| crystal | space group | system | method | remark | result |
|---|---|---|---|---|---|
| the gas-phase dissociative electron attachment e⁻ + n-C4H10 → CH3CHCH2CH3⁻ + H | - | parent molecule: butane | r2SCAN-D4//ωB97X-D3(BJ) | not checked against measurements | thermochemical threshold energy at 0 K 4.21 eV |
| Se-site Sn in free-standing InSe single layer | - | - | dielectric-dependent range-separated hybrid r2SCAN | - | most stable charge with Fermi level in mid gap 0.00 e; highest stable charge 1 e; lowest stable charge -2 e |
| SiH₂Br* on ScSi(010) (Sc/Si termination, cell with c < a < b) | - | - | rev-vdW-DF2 | a bond is so stretched that an adsorbate may be little more than its pieces; some starts fell apart, so it may be short-lived | shortest bond from adsorbate Si to surface Si 2.49 Å; shortest bond from adsorbate Si to surface Sc 2.76 Å; shortest bond from adsorbate H to surface Sc 2.03 Å; shortest bond from adsorbate Br to surface Sc 2.70 Å; longest Si-H bond length within the adsorbate 1.64 Å |
| 3C-carborundum | F4̄3m, #216 | interstitial B atom (Bᵢ), charge +3 | PBEsol | - | on-site force constant of B (in any direction) 11.6 eV/Å² |
| diamond cubic elemental silicon | Fd3̄m, #227 | substitutional Ni dopant (NiSi), charge +1, spin 1/2, about C3v symmetry, nucleus: Ni with 4 Si at 2.28 to 2.29 Å, part of the defect and with the most spin | HSE06 | sensitive to the k-mesh | net spin on the atom (in its Voronoi cell) 0.338 electrons; net s spin on the atom (in its PAW sphere) 0.001 electrons; net p spin on the atom (in its PAW sphere) 0.041 electrons; net d spin on the atom (in its PAW sphere) 0.193 electrons |
| a-Al₂O₃ with a surface OH coverage of 7.2 per nm² | - | tetrakis(dimethylamido)molybdenum adsorbed, 1.11 nm² cell | ωB97M-V//r2SCAN+rVV10 | not checked against measurements; a lower, reacted state exists; a structure isn't fully relaxed; one patch of a glass that a learned potential made; the slab has a lower form | molecular adsorption energy (negative if bound) -1.65 eV |
| reaction Ru(EtCp)* + H* → Ru* + EtCpH* on Ru(0001) | - | EtCpH: 1-ethylcyclopentadiene | harmonic transition-state theory on RPBE//rev-vdW-DF2 | the saddle has no imaginary mode on a rigid slab; the saddle is only one stage's, and another may be higher; DFT didn't follow the whole path | log10 of the forward rate constant in s⁻¹ (200 °C, per site at unit coverages) -13.4; log10 of the forward rate constant in s⁻¹ (300 °C, per site at unit coverages) -9.1; log10 of the forward rate constant in s⁻¹ (400 °C, per site at unit coverages) -6.0; log10 of the backward rate constant in s⁻¹ (300 °C, per site at unit coverages) 4.7 |
| bare Cu(110) | - | reaction Hf(NMe2)4 → Hf(NMe2)3* + NMe2* (Hf(NMe2)4 = tetrakis(dimethylamido)hafnium) at a full inhibitor layer of butanethiol (bound by BuSH → C4H9S* + ½ H2; 5.6 per nm²), less one molecule per cell,, 1.08 nm² cell, gas at 10 Pa | transition-state theory on optB88-vdW//r2SCAN+rVV10 | not checked against measurements; a surface atom is drawn up, over an unknown barrier; from a constrained structure, not a true saddle; the inhibitors move aside, over an unknown barrier; with estimated vibrations | log10 of the rate constant of the reaction from the adsorbed state in s⁻¹ (250 °C) -25.4 |